Calculated properties

1. rhombohedral LAO, lithium replacing lanthanum: DD-RSH-CAM nearest-neighbour Li–O distance, charge state 0 2.10 Å, off-centre displacement of the Li atom at charge 0 0.57 Å, nearest-neighbour Li–O distance, charge state -1 2.05 Å, off-centre displacement of the Li atom at charge -1 0.82 Å, nearest-neighbour Li–O distance, charge state -2 2.10 Å, off-centre displacement of the Li atom at charge -2 0.62 Å
2. ordered Hf₀.₅Zr₀.₅O₂ (P2₁), lithium replacing hafnium, alloy with ordered site occupancies: DD-RSH-CAM (remark: this charge state isn't settled) nearest-neighbour Li–O distance, charge state +3 1.85 Å, off-centre displacement of the Li atom at charge +3 0.68 Å, nearest-neighbour Li–O distance, charge state +2 1.88 Å, off-centre displacement of the Li atom at charge +2 0.79 Å
3. α-quartz silicon dioxide (P3₂21), lithium replacing silicon: HSE (remark: this charge state isn't settled) nearest-neighbour Li–O distance, charge state +1 1.91 Å, off-centre displacement of the Li atom at charge +1 1.51 Å